wurtzite-type GaN containing Si at 18.8% of cation sites and charge-balancing cation vacancies at 6.25% of cation sites (no applied stress, one SQS realization with cell contents Ga₃₆Si₉N₄₈) was studied in r²SCAN+rVV10, where its mean net Bader charge of Ga equals 1.68 e, its mean net Bader charge of Si equals 3.15 e and its mean net Bader charge of N equals -1.85 e.